Computed values

[LAK on r2SCAN geometries] amorphous InGaO_x (In/Ga = 3/1), In atom (bonded to 5 O; to 7 O without the defect; 2.69 Å from the defect) at an O vacancy (charge +2; the missing O was bonded to 4 In; nearest metals In at 2.2 Å, In at 2.4 Å, In at 2.7 Å, In at 2.7 Å and In at 3.3 Å) (remark: such values missed their lab check, which had only other elements; a learned potential made the glass; includes a lasting rearrangement of the glass): C_Q(¹¹⁵In) = 150 MHz
[DFT (r2SCAN)] amorphous InZnO_x (In/Zn = 1/2), In atom (bonded to 5 O; 3.25 Å from the defect) at an O vacancy holding one H (charge +1; as H on metal; the missing O was bonded to 2 In and 1 Zn; nearest metals Zn at 1.8 Å, In at 2.0 Å, In at 2.3 Å, In at 3.2 Å and Zn at 3.5 Å) (remark: such values missed their lab check, which had only other elements; a learned potential made the glass): C_Q(¹¹⁵In) = 144 MHz, EFG tensor asymmetry = 0.58
[HSE06 on r2SCAN geometries] amorphous In2O3, In atom (bonded to 5 O at 2.04 to 2.22 Å), defect-free, quenched sample 7 (remark: such values missed their lab check, which had only other elements; a learned potential made the glass): C_Q(¹¹⁵In) = -178 MHz
[LAK on r2SCAN geometries] amorphous In-Ga-Zn oxide (In:Ga:Zn = 3:1:1), In atom (bonded to 5 O; to 6 O without the defect; 2.41 Å from the defect) at an O vacancy holding one H (charge +1; as H on metal; the missing O was bonded to 3 In and 1 Zn; nearest metals In at 2.1 Å, In at 2.2 Å, Zn at 2.2 Å, In at 2.4 Å and Ga at 2.9 Å) (remark: such values missed their lab check, which had only other elements; a learned potential made the glass): C_Q(¹¹⁵In) = -220 MHz